Computed values

At the DFT (r2SCAN) level, rhombohedral Ni3Co4Fe in R-3m, no. 166 shows a magnetic moment per atom of 1.5 Bohr magnetons per atom.